Q: What does PBEsol, from the optical spectrum give for InSn$_4$ (No. 65) (wavelength: 532, thickness: 10)?
A: The conduction-electron plasma energy is 9.14 eV.

Task: estimate the PBEsol, from the optical spectrum result for Sr6PdCd2 (P-62m) (wavelength: 633, thickness: 10).
Answer: conduction-electron plasma energy 2.32 eV

Q: What does r2SCAN, from the optical spectrum give for CaAlGe (No. 187)?
A: The conduction-electron plasma energy is 4.42 eV.

Task: estimate the PBE, from the optical spectrum result for AcPt2 (P6/mmm) (wavelength: 633, thickness: 10).
Answer: conduction-electron plasma energy 3.62 eV